Simulation summary

La3 Lu1 S1 Se1 Te2 in Pm, monoclinic; MACE-MPA-0 (machine-learned potential); ΔH_f -1.7 eV per atom
Ti2AlN in P63/mmc, +1.6% uniaxial strain along [0001]; PET-OMat-S (machine-learned potential); mean atomic volume 13 A^3/atom
Sc5Ga3N8 in C222; TASK; lowest photon energy hν with α ≥ 10 μm⁻¹ 3.274 eV; reflectance at 589 nm 23.46 %; refractive index n (λ = 589 nm) 2.878; optical constant k at λ = 589 nm 0.005; refractive index n (λ = 193 nm) 2.802; optical constant k at λ = 193 nm 1.543
Ca1 O6 P1 Pd1 in P312, trigonal, -1.2% biaxial strain in the (0001) plane; TM; strain energy 3.670 meV per atom; average in-plane normal stress (+ tensile, − compressive) -3.985 GPa
zinc-blende MgTe, -0.5% biaxial strain in the (110) plane; WC; strain energy 0.280 meV per atom; average in-plane normal stress (+ tensile, − compressive) -0.283 GPa
CoPtPdNi5 in P4/mmm, -1% uniaxial strain along [110]; SevenNet-l3i5 (machine-learned potential); mean atomic volume 12 A^3/atom
Cl6 Ga1 In1 in C2, monoclinic; HSE06+D3; lattice constant a 6.267 Å; b-axis length 10.85 Å; c-axis lattice parameter 6.404 Å; calculated density 3.196 g/cm3; ⟨d_NN⟩ 2.393 Å; lattice angle β of the conventional cell 108.6 degrees
Ag1 Au1 Ni1 Sn2 in P3m1, trigonal; PBEsol; calculated density 10.55 g/cm3; ⟨d_NN⟩ 2.670 Å; lattice constant a 4.411 Å; c-axis lattice parameter 5.617 Å; average of the 11 shortest interatomic distances from the Ni site 2.824 Å